Calculated properties

r²SCAN run on CsRb5Au2C8N8 in P1 (remark: doubtful: the cell and its end members may not have kept one structure) finished: E_mix (ref. Cs3AuC4N4 and Rb3AuC4N4, both R3c) = 1.218 meV/atom